Compound; Space group; Method; Result
tetragonal Mn2P; #140; MACE-MPA-0 (machine-learned potential); bulk modulus 167 GPa
cubic BiCa2O6Ta; #225; DFT-PBEsol; hole mass (harmonic mean over directions) 0.339 m_e
Sr2Mn2CP2; C2/m; DFT (r2SCAN); "lattice constant a 10.83 Å; lattice constant b 3.859 Å; lattice constant c 7.118 Å; density 4.802 g/cm³; mean distance to the nearest neighbour 2.197 Å; β of the conventional cell 123.4 °"
Pd4Ag3Sn2; C2/m; HISS; calculated band gap 0.00 eV